Q: What does DFT (PBEsol) give for orthorhombic Fe7Mn (100) (No. 65) (film thickness 6.9 Å) (remark: doubtful)?
A: The density of electronic states g(E) within roughly 0.2 eV on either side of the Fermi level is 1.196 states/eV per atom, the spin polarisation of the electronic states near the Fermi level is -20.72 % and the largest local magnetic moment (spin contribution) is 3.741 μ_B.